First-principles data

otherwise H-covered Si(001)-2×1 with rebonded SB steps, reaction NH3(g) → NH2* + H* (dissociative adsorption) at the two atoms of the upper terrace's last dimer (bare Si and bare Si), 4.73 nm² cell by RPBE//r2SCAN+rVV10 (remark: not checked against measurements) → E_ads before reaction (negative = bound) -0.84 eV, energy of the product relative to the separated reactants -1.82 eV